Calculated properties

Q: What does r²SCAN give for an O atom (bonded to 1 In, 1 Ga and 1 Zn; 3.06 Å from the defect) at interstitial H (charge +1; as a hydroxyl; nearest metals Zn at 2.3 Å, Zn at 2.3 Å, Zn at 2.6 Å, Zn at 2.6 Å and In at 2.8 Å) in amorphous InGaZnO4 (remark: not checked against measurements; a learned potential made the glass; without the cell's charged background, about 0.2 eV higher per unit of positive charge; with the core hole its sign may differ)?
A: The initial-state O 1s binding-energy shift (relative to its element's mean in the defect-free film) is 0.17 eV and the initial-state O 1s binding-energy shift (relative to the same atom without the defect) is -0.12 eV.